First-principles data

| Formula | Symmetry | System | Functional | Remark | Density of states within about 0.4 eV of the Fermi level [states/eV per atom] |
|---|---|---|---|---|---|
| Hf4Se5Te3 | P3m1 | - | HSE06+D3(BJ) | doubtful: the average over energy may be far from the value at the Fermi level itself, and can even change the other way | 0.101 |
| Au4 Sn1 Y1 | P4/mmm, #123 | - | rMS-RPBEl | - | 0.345 |
| Se8 Sn1 Ti2 Zr1 | C2/m, #12 | neutral vacant selenium site (VSe) (next to 1 Sn, 1 Ti and 1 Zr), 36-atom supercell | r2SCAN-L | - | 0.187 |
| Rh3Bi2Se2 | C2/m | P substituting for Se, 12.5% P | BLYP | - | 0.504 |
| La1 Ni1 Sc2 | P4/mmm, #123 | nickel-site cobalt (CoNi), on 1 of 8 sublattice sites | r2SCAN+rVV10 | - | 1.027 |
| Al1 N1 Zr3 | Cmcm, #63 | - | rev-vdW-DF2 | - | 0.626 |
| Cu1 Ga2 Ir2 Ni1 Ti2 | P-4m2, #115 | neutral titanium-on-copper antisite defect (TiCu), 32-atom supercell | DFT-r2SCAN | - | 0.696 |
| Ni1 Pd3 Se4 | P42/m, #84 | palladium-site bismuth (BiPd) (site 1 of 2), on 1 of 12 sublattice sites | DFT-r2SCAN | - | 0.252 |